DFT results

With AM05, we obtain for ordered RbKZnSi0.5Ge0.5 (Amm2) a calculated E_gap of 0.4 eV.
With DFT (r2SCAN), we obtain for CrTiSiN (11-20) (R3m) (4.3 Å film) a magnetization M of 0.7 Bohr magnetons per atom.
With DFT (r2SCAN), we obtain for CaCu8As4 (I4/m) a density of states within about 0.4 eV of the Fermi energy of 0.302 states/eV per atom.
With DFT (r2SCAN), we obtain for V(O)⁰ (site 1 of 3) in theta-aluminium oxide (30-atom cell, O-rich) (remark: doubtful) an E_form of 6.9 eV.
Calculations on Si(As) (site 3 of 3) in ScAs3S6 (P21/m) (1 in 12) with SCAN+rVV10 (remark: doubtful: it includes the strain energy of another functional's geometry) yield a substitutional energy of -0.1 eV.
With vdW-DF-cx, we obtain for La5CoAu2 (010) (Pbam) (12.4 Å film) a density of states within about 0.2 eV of the Fermi energy of 0.957 states/eV per atom.
Calculations on Sb(Ge) (9-fold site) in Pd3Ni4Ge4 (Imm2) (1 in 12) with DFT (r2SCAN) yield a density of states within about 0.4 eV of the Fermi energy of 0.411 states/eV per atom.
With DFT (r2SCAN), we obtain for Ag8Al (001) (I4/mmm) (6.1 Å film) a specific surface energy of 1.0 J m⁻².
Calculations on CaPb2Te3 (010) (Immm) (9.6 Å film) with hybrid DFT (HSE06) yield an electron affinity (EA) of 3.2 eV.
Calculations on Ta3W5 (Im-3m) with DFT (r2SCAN) yield a lattice constant a of 6.419 Å.
With DFT-LDA, we obtain for Ta2RuAl3 (P63/mmc) a density of states within about 0.4 eV of the Fermi energy of 0.650 states/eV per atom.
With DFT (r2SCAN), we obtain for Mg2In6Ga (Immm) (remark: doubtful: the cell and its end members may not have kept one structure) a ΔE_mix vs. I4/mmm Mg8Ga and I4/mmm In8Ga of -40.24 meV/atom.
Calculations on Zr substituting for Ta in ScTaFe4 (F-43m) (1 in 4) with DFT (PBEsol) yield a substitutional energy of -0.4 eV.
Calculations on the (110) surface of NbRuCu (I4mm) (11.4 Å film) with r²SCAN+D3(BJ)-ATM yield a density of states within about 0.2 eV of the Fermi energy of 0.587 states/eV per atom.
Calculations on Ti2Pd3In (P-3m1) with DFT (r2SCAN) yield a lattice constant a of 4.495 Å and a length of lattice vector c of 11.18 Å.
With DFT (r2SCAN), we obtain for the (0001) surface of ilmenite-type ZnSnO3 (R-3) (18.7 Å film) an ionization energy of 7.0 eV.
With hybrid DFT (HSE06), we obtain for Al(Ga) in Mn2Co3Ga (P-3m1) (1 in 6) (remark: doubtful: the cell isn't fully relaxed) a density of states within about 0.4 eV of the Fermi energy of 0.476 states/eV per atom, a spin polarization near the Fermi level of -43.30 %, a net spin magnetic moment per cell of 75.17 Bohr magnetons and a largest single-site spin moment (m_max) of 3.889 Bohr magnetons.
Calculations on Ru substituting for Ge in GeS2 (P42/nmc) (1 in 8) with DFT-LDA (remark: doubtful: it includes the strain energy of another functional's geometry) yield a substitutional energy of 1.5 eV.
Calculations on Zr3TaC2N2 (11-20) (R-3m) (8.0 Å film) with hybrid DFT (HSE06) yield a density of states within about 0.2 eV of the Fermi energy of 0.298 states/eV per atom.
Calculations on V(Pd)⁰ (site 1 of 3) in Pt3Pd5 (R-3m) (32-atom cell, Pt-rich) with SevenNet-0 (machine-learned potential) yield an E_form of 1.0 eV.
With rVV10, we obtain for Cs2BaCd2O4 (010) (C2/m) (5.9 Å film) an ionization energy of 3.8 eV.
Calculations on Ta(Nb) (3-fold site) in niobium mononitride (P-62m) (1 in 18) with DFT (r2SCAN) yield a substitutional energy of 0.0 eV.
Calculations on Hg(Cd) (next to 4 S) in Cd2ZnS2Te (P3m1) (1 in 8) with DFT (r2SCAN) yield a lattice constant a of 4.183 Å, a length of lattice vector c of 10.48 Å, a mean dopant–neighbour distance over the 4 closest atoms of 2.579 Å and a ΔV/V (per-atom volumes) of 0.211 %.
With r²SCAN+rVV10, we obtain for Co3Si (010) (Cmcm) (11.0 Å film) a density of states within about 0.2 eV of the Fermi energy of 0.618 states/eV per atom, a spin polarization near the Fermi level of -42.97 % and a largest single-site spin moment (m_max) of 1.982 Bohr magnetons.